{"formula": "diffusion of the O vacancy along the Σ3 (112)[1-10] symmetric tilt grain boundary in rock-salt MgO", "case": "Q = 0", "xc": "r²SCAN", "remark": "this method missed its lab check; not relaxed in its magnetic state", "segregation energy relative to the same defect in bulk MgO (negative = favourable) [eV]": -0.81}